When the second intermediate in the aqueous cleavage of the Si-Si bond of SiHF-Si on an edge of a ten-atom cage cut from silicon and capped with H, as on a (100) face (a cluster model of silicon) by water (helped by NH3) (3 further explicit waters, etchant at 1 mol/L, associative path; at this point: with the bond broken and a new group on the center) is calculated with B3LYP-D4/C-PCM, the length of the Si–Si bond to the leaving group is 4.182 angstrom, the Si–O distance to the incoming group is 1.646 angstrom and the ∠(new ligand–central atom–leaving group) is 43 deg.

We ran B3LYP-D4/C-PCM on the intermediate in the aqueous oxidation of the Si-Si bond of SiH(SiH3)2-SiH3 (a cluster model of silicon) by HO2⁻ (1 further explicit water, etchant at 1 mol/L, multistep oxidation; at this point: with the bond whole) and found that its length of the Si–Si bond to the leaving group is 2.381 angstrom.